compound; symmetry; case; functional; surface energy σ [J/m^2]
NdRhCu; No. 74; (011) surface; DFT (r2SCAN); 1.39
Zr3HgO; No. 221; (110) surface; r²SCAN+rVV10; 1.91